[DFT (PBEsol)] Ta5W [Cmmm]: DOS near E_F (about ±0.4 eV) = 1.107 states/eV per atom, highest phonon frequency at q = 0 for the cell used in the calculation = 181.2 1/cm